DFT results

| Crystal | Symmetry | System | Method | Remark | Result |
|---|---|---|---|---|---|
| 4H-SiC(0001), with one H on each top Si atom | - | O atom (in HO2; bonded to H and O) of reacted O3 (split into OH (with H from the slab, on Si) and HO2 (with H from the slab, on Si)), coverage 1.02 per nm² | r²SCAN ΔSCF on r²SCAN+rVV10 geometries | not checked against measurements; other products may be lower; less sure, as electrons probably drifted into a level that the hole pulls down | BE(O 1s) − BE(O 1s, O bonded to O in O₃ gas) -3.10 eV; final-state term of the O 1s CLS (ref. O bound to O in gas-phase O₃) -2.34 eV |
| monoclinic HfO2 | P21/c | B on Hf's site, charge +1, spin 1, about C1 symmetry, nucleus: O with 3 Hf at 2.11 to 2.24 Å and 1 O at 2.19 Å, 3.84 Å from the atom with the most spin | HSE | a lower, rearranged state exists | local p-channel spin population (PAW-sphere projection) 0.554 electrons |
| H₃O⁺-assisted cleavage of the Si–N bond by HF in water for the Si(NH₂)₃-NHBH₂ cluster model of SiBN | - | with 3 extra water molecules treated explicitly, 1 mol L⁻¹ preassembled etchant, via an associative pathway | PBE0-D3(BJ)/SMD//B3LYP-D4 | this method missed its lab check; probably overstates the barrier, as another protonated group would leave first; ωB97M-V's Si-N barriers are far below those from measured etch rates | free energy of activation ΔG_act (25 °C, max. rise from reactants or any prior minimum) 115.3 kJ mol⁻¹; lg(k/s⁻¹) per bond from Eyring theory at 25 °C and c(preassociated etchant) = 1 mol/L -7.4 |
| bare RuAl(110) | - | C atom (in C5CrO5; bonded to O and Cr, and to 2 Ru of the surface) of reacted Cr(CO)6 (split into C5CrO5 (on Al and Ru) and CO (on Al and Ru)), coverage 1.00 per nm² | RPBE ΔSCF on r²SCAN+rVV10 geometries | not checked against measurements; other products may be lower | binding-energy shift ΔEb of the C 1s photoemission peak after adding the work function of the surface without adsorbates, taking C attached to O and Cr in gas-phase Cr(CO)₆ as zero -3.44 eV |